First-principles data

the gas-phase reaction WCl4(NMe2)2 → WCl3(NMe2)2 + Cl by a collision-limit estimate on ωB97M(2)//PBE0-D3(BJ) (remark: not checked against measurements) => upper-limit estimate of log10(k∞ / s⁻¹) at T = 200 °C -11.1, upper-limit estimate of log10(k∞ / s⁻¹) at T = 300 °C -6.2, upper-limit estimate of log10(k∞ / s⁻¹) at T = 400 °C -2.7
the gas-phase reaction [La(NH2)3]2 → 2 La(NH2)3 by a collision-limit estimate on ωB97M-V//PBE0-D3(BJ) (remark: not checked against measurements) => upper-limit estimate of log10(k∞ / s⁻¹) at T = 200 °C -6.7, upper-limit estimate of log10(k∞ / s⁻¹) at T = 300 °C -2.2, upper-limit estimate of log10(k∞ / s⁻¹) at T = 400 °C 1.0
the gas-phase reaction Ge(NEtMe)2 → Ge(NEtMe) + NEtMe by a collision-limit estimate on CCSD(T)//PBE0-D3(BJ) (remark: not checked against measurements) => upper-limit estimate of log10(k∞ / s⁻¹) at T = 200 °C -11.0, upper-limit estimate of log10(k∞ / s⁻¹) at T = 300 °C -5.5, upper-limit estimate of log10(k∞ / s⁻¹) at T = 400 °C -1.6
gas-phase reaction TiH(OMe)3 → Ti(OMe)3 + H by a collision-limit estimate on ωB97M-V//PBE0-D3(BJ) (remark: not checked against measurements) => upper-limit estimate of log10(k∞ / s⁻¹) at T = 200 °C -8.5, upper-limit estimate of log10(k∞ / s⁻¹) at T = 300 °C -3.8, upper-limit estimate of log10(k∞ / s⁻¹) at T = 400 °C -0.5
gas-phase reaction In(OMe) → In + OMe by a collision-limit estimate on CCSD(T)//PBE0-D3(BJ) (remark: not checked against measurements; spin-orbit coupling is treated only roughly) => upper-limit estimate of log10(k∞ / s⁻¹) at T = 200 °C -21.5, upper-limit estimate of log10(k∞ / s⁻¹) at T = 300 °C -15.0, upper-limit estimate of log10(k∞ / s⁻¹) at T = 400 °C -10.4
gas-phase reaction CaCp2 → CaCp + Cp by a collision-limit estimate on ωB97M(2)//PBE0-D3(BJ) (remark: not checked against measurements) => upper-limit estimate of log10(k∞ / s⁻¹) at T = 200 °C -23.3, upper-limit estimate of log10(k∞ / s⁻¹) at T = 300 °C -15.8, upper-limit estimate of log10(k∞ / s⁻¹) at T = 400 °C -10.6
gas-phase reaction TiBr(OMe)3 → Ti(OMe)3 + Br by a collision-limit estimate on ωB97M-V//PBE0-D3(BJ) (remark: not checked against measurements; unsure, as CCSD(T) disagrees) => upper-limit estimate of log10(k∞ / s⁻¹) at T = 200 °C -17.7, upper-limit estimate of log10(k∞ / s⁻¹) at T = 300 °C -11.4, upper-limit estimate of log10(k∞ / s⁻¹) at T = 400 °C -6.9
gas-phase reaction CrO2Br2 → CrO2Br + Br by a collision-limit estimate on ωB97M-V//PBE0-D3(BJ) (remark: not checked against measurements; unsure, as CCSD(T) disagrees) => upper-limit estimate of log10(k∞ / s⁻¹) at T = 200 °C -4.7, upper-limit estimate of log10(k∞ / s⁻¹) at T = 300 °C -0.9, upper-limit estimate of log10(k∞ / s⁻¹) at T = 400 °C 1.8
the gas-phase reaction AsCl → As + Cl by a collision-limit estimate on r2SCAN-D4//PBE0-D3(BJ) (remark: not checked against measurements) => upper-limit estimate of log10(k∞ / s⁻¹) at T = 200 °C -20.7, upper-limit estimate of log10(k∞ / s⁻¹) at T = 300 °C -14.5, upper-limit estimate of log10(k∞ / s⁻¹) at T = 400 °C -10.2
gas-phase reaction MgCpF → MgCp + F by a collision-limit estimate on PBE0-D3(BJ) (remark: not checked against measurements) => upper-limit estimate of log10(k∞ / s⁻¹) at T = 200 °C -45.8, upper-limit estimate of log10(k∞ / s⁻¹) at T = 300 °C -34.8, upper-limit estimate of log10(k∞ / s⁻¹) at T = 400 °C -27.2
gas-phase reaction AlH2(SH) → AlH2 + SH by a collision-limit estimate on PBE0-D3(BJ) (remark: not checked against measurements) => upper-limit estimate of log10(k∞ / s⁻¹) at T = 200 °C -26.2, upper-limit estimate of log10(k∞ / s⁻¹) at T = 300 °C -18.7, upper-limit estimate of log10(k∞ / s⁻¹) at T = 400 °C -13.4
the gas-phase reaction BMe2(NHiPr) → BMe2 + NHiPr by a collision-limit estimate on PBE0-D3(BJ) (remark: not checked against measurements) => upper-limit estimate of log10(k∞ / s⁻¹) at T = 200 °C -38.0, upper-limit estimate of log10(k∞ / s⁻¹) at T = 300 °C -27.7, upper-limit estimate of log10(k∞ / s⁻¹) at T = 400 °C -20.5
the gas-phase reaction Ir(tfac)3 → Ir(tfac)2 + tfac, tfac: trifluoroacetylacetonato by a collision-limit estimate on PBE0-D3(BJ) (remark: not checked against measurements) => upper-limit estimate of log10(k∞ / s⁻¹) at T = 200 °C -13.3, upper-limit estimate of log10(k∞ / s⁻¹) at T = 300 °C -7.1, upper-limit estimate of log10(k∞ / s⁻¹) at T = 400 °C -2.9
gas-phase reaction Fe(CO)4(PMe3) → Fe(CO)3(PMe3) + CO by a collision-limit estimate on PBE0-D3(BJ) (remark: not checked against measurements; a ground state's spin is unsure) => upper-limit estimate of log10(k∞ / s⁻¹) at T = 200 °C 0.6, upper-limit estimate of log10(k∞ / s⁻¹) at T = 300 °C 4.0, upper-limit estimate of log10(k∞ / s⁻¹) at T = 400 °C 6.4
the gas-phase reaction Cu(acac)(SMe2) → Cu(acac) + Me2S, acac: acetylacetonato by a collision-limit estimate on PBE0-D3(BJ) (remark: not checked against measurements) => upper-limit estimate of log10(k∞ / s⁻¹) at T = 200 °C 3.4, upper-limit estimate of log10(k∞ / s⁻¹) at T = 300 °C 6.0, upper-limit estimate of log10(k∞ / s⁻¹) at T = 400 °C 7.7
the gas-phase reaction Zn(CF3)Cl → Zn(CF3) + Cl by a collision-limit estimate on ωB97M-V//PBE0-D3(BJ) (remark: not checked against measurements) => upper-limit estimate of log10(k∞ / s⁻¹) at T = 200 °C -31.5, upper-limit estimate of log10(k∞ / s⁻¹) at T = 300 °C -23.0, upper-limit estimate of log10(k∞ / s⁻¹) at T = 400 °C -17.0